Cl1 F6 K2 in C2/m; r2SCAN meta-GGA; magnetic moment 0.00 μB/atom
Nb2MnRh9 in P4/mmm; r2SCAN meta-GGA; magnetic moment 0.29 μB/atom